First-principles data

Compound & Symmetry & Functional & Bulk modulus [GPa] \\
\hline
MgAu3 & Pmmn & r²SCAN & 126 \\
ScAlBC & P-3m1 & r²SCAN & 176 \\
Na2ThF6 & P321 & r²SCAN & 58 \\
HfTiMo & Imma & GGA-PBE & 147 \\
VSbO3 & R-3 & r2SCAN+rVV10 & 40 \\
W2NiB2 & I4/mmm & r²SCAN & 254 \\
V5Ga4 & P63/mcm & GGA-PBE & 153 \\
Nb3CN2 & P-3m1 & GGA-PBE & 299 \\
CeReB2 & Pnma & r²SCAN & 207 \\
Na2SiSe3 & P-1 & r²SCAN & 13 \\
TlAuS2 & P21/c & r2SCAN+rVV10 & 30 \\
BaGa2Se4 & Cccm & r2SCAN+rVV10 & 32 \\